PBEsol predicts that substitutional Zn in body-centered cubic Nb (remark: this method makes the host too soft in shear; this method missed its lab check) has a formation energy sensitivity to equibiaxial tensile strain in the (110) plane, ∂E<sub>form</sub>/∂ε of 20 meV/% and a ∂E<sub>form</sub>/∂ε for [100] uniaxial loading with free lateral relaxation, tensile strain positive of 12 meV/%.